Compound	Case	Method	Remark	Isotropic ¹³C hyperfine coupling a [MHz]	Axial ¹³C hyperfine coupling b (A∥ = a + 2b) [MHz]
3C-silicon carbide	Ni_Si, 3C polytype, charge 0, spin 1, about Cs symmetry, nucleus: C with 3 Si at 1.86 to 1.89 Å and 1 Ni at 1.95 Å, 1.95 Å from the atom with the most spin	r2SCAN on HSE06 geometries	in a test radical the isotropic part was over 25% off the all-electron value	21.9	8.06